Computed values

GaLaTe2 [P21/m], (001) surface plane; r2SCAN+rVV10; surface energy 0.60 J/m^2
In3Co [P42/mnm], (001) surface plane, spin-unpolarized; RPBE; surface energy 0.58 J/m^2
Cr5W3 [Amm2], (011) surface plane; DFT (r2SCAN); surface energy 2.88 J/m^2
W3Sr5O14 [Cc], (111) surface plane; DFT (r2SCAN) (remark: may be polar); surface energy 0.96 J/m^2